Q: What does TASK give for an In dopant on a Cu site in B1 C4 Cu1 N4 (space group P-43m, #215) (sublattice concentration 1/4)?
A: The total spin magnetic moment of the cell is 2.002 Bohr magnetons.

Task: estimate the GGA-PBEsol result for C3 Ge1 Si1 (space group Imm2, #44).
Answer: average volume per atom 9.9 Å^3/atom

Q: What does PET-MAD-S 1.6 (machine-learned potential) give for Ba2 F1 N2 (space group C2/c, #15)?
A: The G_Hill is 11.91 GPa, the VRH Young's modulus is 31.25 GPa, the Hill-averaged Poisson ratio is 0.312, the longitudinal sound velocity vl (polycrystalline) is 2.951 km s⁻¹, the transverse acoustic velocity vT in polycrystalline form is 1.543 km s⁻¹ and the elastic Debye temperature θD is 185.2 K.

Task: estimate the SevenNet-0 (machine-learned potential) result for RbO4I (space group I41/a).
Answer: enthalpy of formation -0.78 eV atom⁻¹

Task: estimate the r2SCAN+SOC result for a neutral Ga-on-V antisite (site 1 of 4) in V8GaC4 (space group P-1) (26-atom cell).
Answer: mean density of states in a window of roughly ±0.4 eV centred on EF 0.624 states/eV per atom

Task: estimate the GGA-PBEsol result for a neutral Sb-on-Mg antisite in Cu2 Mg1 S4 Sb1 (space group I-42m, #121) (32 atoms/cell).
Answer: mean density of states in a window of roughly ±0.4 eV centred on EF 0.323 states/eV per atom

Q: What does LDA give for the (100) surface of In2GaTe2Se (space group I4mm) (6.3 Å film)?
A: The mean density of states in a window of roughly ±0.2 eV centred on EF is 0.316 states/eV per atom.

Task: estimate the GGA-PBEsol result for a (11-20) slab of Cs2 F6 Tc1 (space group P-3m1, #164) (d_slab = 12.4 Å).
Answer: surface energy σ 0.26 J m-2